Calculated properties

formula & symmetry & case & theory & result & experiment \\
\hline
Ba$_{6}$Mg$_{11}$F$_{34}$ & P$\bar{1}$ & - & DFT (r2SCAN) & mass density 4.30 g/cc; decomposition energy (negative if stable) 2 meV atom⁻¹; atomisation energy per atom 5.16 eV/atom & - \\
GaHf3N4 & Pm-3m & - & r2SCAN+rVV10 & mass density 12.06 g/cc; decomposition energy (negative if stable) 246 meV atom⁻¹; atomisation energy per atom 6.74 eV/atom; electronic density of states at the Fermi level N(E$_{F}$) 0.24 per eV per atom & - \\
Pr$_{5}$PdSb$_{2}$ & Pnma & - & r2SCAN+rVV10 & mass density 7.25 g/cc; decomposition energy (negative if stable) 18 meV atom⁻¹; electronic density of states at the Fermi level N(E$_{F}$) 0.84 per eV per atom & - \\
VSe$_{2}$I$_{2}$ & C2/m & - & r2SCAN+rVV10 & mass density 5.22 g/cc; decomposition energy (negative if stable) 45 meV atom⁻¹; atomisation energy per atom 3.15 eV/atom & - \\
Ta3V7Si6 & P-62m & - & DFT (r2SCAN) & mass density 7.97 g/cc; decomposition energy (negative if stable) 20 meV atom⁻¹; atomisation energy per atom 5.89 eV/atom; electronic density of states at the Fermi level N(E$_{F}$) 0.53 per eV per atom & - \\
CdGa$_{2}$Se$_{2}$S$_{2}$ & C2 & - & r2SCAN+rVV10 & mass density 4.70 g/cc; decomposition energy (negative if stable) 3 meV atom⁻¹; atomisation energy per atom 3.49 eV/atom & - \\
tetragonal NdCu₂Ga₂ & No. 139 & - & DFT (r2SCAN) & mass density 7.72 g/cc; decomposition energy (negative if stable) 42 meV atom⁻¹; electronic density of states at the Fermi level N(E$_{F}$) 0.48 per eV per atom & - \\
Zr$_{6}$NiGa$_{2}$ & P$\bar{6}$2m & - & r2SCAN+rVV10 & mass density 6.96 g/cc; decomposition energy (negative if stable) 13 meV atom⁻¹; atomisation energy per atom 5.66 eV/atom; electronic density of states at the Fermi level N(E$_{F}$) 1.06 per eV per atom & - \\
Sr$_{15}$Cu$_{8}$PdO$_{24}$ & C2 & - & hybrid DFT (HSE06) & mass density 5.59 g/cc; decomposition energy (negative if stable) 53 meV atom⁻¹ & - \\
Cu$_{8}$In$_{4}$Al$_{4}$Te$_{15}$S & P1 & - & HSEsol & mass density 5.71 g/cc; decomposition energy (negative if stable) 20 meV atom⁻¹ & - \\
Lu2Se & P63/mmc & - & DFT (r2SCAN) & mass density 9.28 g/cc; decomposition energy (negative if stable) 31 meV atom⁻¹; atomisation energy per atom 4.90 eV/atom; electronic density of states at the Fermi level N(E$_{F}$) 0.62 per eV per atom & - \\
Ca$_{3}$Ga$_{2}$P$_{4}$ & C2/c & - & r2SCAN+rVV10 & mass density 3.22 g/cc; decomposition energy (negative if stable) 0 meV atom⁻¹; atomisation energy per atom 4.05 eV/atom & density 3.174 g/cm³ (monoclinic, single crystal, 200 K, X-ray density) \\
palladium phosphide sulfide (PdPS) & Pbcn & - & r2SCAN+rVV10 & mass density 5.18 g/cc; decomposition energy (negative if stable) -60 meV atom⁻¹; atomisation energy per atom 4.20 eV/atom & density 5.23 g/cm³ (PdPS type, 298 K, X-ray density) \\
Tb$_{3}$Co$_{2}$Ge$_{4}$ & C2/m & - & DFT (r2SCAN) & mass density 8.34 g/cc; electronic density of states at the Fermi level N(E$_{F}$) 0.403 per eV per atom & - \\
NiIn$_{2}$Se$_{4}$ & P$\bar{3}$m1 & - & r2SCAN+rVV10 & mass density 5.64 g/cc; decomposition energy (negative if stable) 16 meV atom⁻¹ & - \\
TaRu5Si4 & R-3m & - & DFT (r2SCAN) & mass density 10.12 g/cc; decomposition energy (negative if stable) 52 meV atom⁻¹; atomisation energy per atom 6.40 eV/atom; electronic density of states at the Fermi level N(E$_{F}$) 0.33 per eV per atom & - \\
Bi2CoMnO6 & C2/c & - & r2SCAN+U & mass density 8.74 g/cc; decomposition energy (negative if stable) 22 meV atom⁻¹ & - \\
Cu$_{8}$N & Fm$\bar{3}$m & - & DFT (r2SCAN) & mass density 8.62 g/cc; atomisation energy per atom 3.79 eV/atom; electronic density of states at the Fermi level N(E$_{F}$) 0.369 per eV per atom & - \\
GeRu$_{3}$O$_{8}$ & Immm & - & DFT (PBEsol) & mass density 6.88 g/cc; decomposition energy (negative if stable) 43 meV atom⁻¹; electronic density of states at the Fermi level N(E$_{F}$) 0.53 per eV per atom & - \\
rocksalt yttrium mononitride & - & without spin polarization & DFT (r2SCAN) & mass density 5.83 g/cc; atomisation energy per atom 6.41 eV/atom & YN (Fm-3m): density 5.89 g/cm³ (X-ray density), cohesive energy 1197 kJ/mol (heats of formation) \\
Sc$_{5}$As$_{2}$S & Pnma & - & r2SCAN+rVV10 & mass density 4.50 g/cc; decomposition energy (negative if stable) 3 meV atom⁻¹; atomisation energy per atom 5.17 eV/atom; electronic density of states at the Fermi level N(E$_{F}$) 0.63 per eV per atom & - \\
orthorhombic perovskite yttrium scandate & - & - & DFT (r2SCAN) & mass density 4.93 g/cc; decomposition energy (negative if stable) 15 meV atom⁻¹; atomisation energy per atom 7.19 eV/atom & density 4.931 g/cm³ (perovskite, from unit-cell volume) \\
Cu$_{6}$Al$_{5}$ & Cmm2 & - & DFT (r2SCAN) & mass density 5.88 g/cc; decomposition energy (negative if stable) 20 meV atom⁻¹; atomisation energy per atom 3.97 eV/atom; electronic density of states at the Fermi level N(E$_{F}$) 0.18 per eV per atom & - \\
RbBaVS4 & P21/m & - & r2SCAN+rVV10 & mass density 3.39 g/cc; decomposition energy (negative if stable) -16 meV atom⁻¹; atomisation energy per atom 4.53 eV/atom & - \\